Simulation summary

| crystal | space group | theory | remark | net magnetic moment μ [μB/atom] |
|---|---|---|---|---|
| AuGdTe₂ | P3m1 | r2SCAN | - | 0.0 |
| Ti₆CN | P3̄1c | r2SCAN | - | 0.0 |
| BeZnSi₂N₄ | I4̄ | r2SCAN | - | 0.0 |
| Tb₄TlTe₃ | P2/c | r²SCAN+rVV10 | 4f moments left out | 0.0 |
| Ir₇Dy₃B₂ | R3̄m | r2SCAN | 4f moments left out | 0.0 |
| MAB phase AlMn₂B₂ | - | r2SCAN | - | 0.0 |
| Fe₆Si₂B | P6̄2m | r2SCAN | - | 1.5 |
| Cr₂Sc₄O₉ | P3̄c1 | r²SCAN+U | - | 0.0 |
| V₃SrO₇ | Pmmn | HSE06 | - | 0.0 |
| AlCr₃B₄ | Pmmm | r2SCAN | the magnetic order is undecided | 0.0 |
| SbS₂H | Pnma | r²SCAN+rVV10 | - | 0.0 |
| CrPrB₄ | Pbam | r2SCAN | 4f moments left out | 0.0 |
| CsCl-type PbS | - | r2SCAN | - | 0.0 |
| Hf₃Ra₄O₁₀ | I4/mmm | r2SCAN | - | 0.0 |
| 6H-perovskite MgBa₃Sb₂O₉ | - | r2SCAN | - | 0.0 |
| V₂Sc₂O₇ | C2/m | r²SCAN+U | - | 0.2 |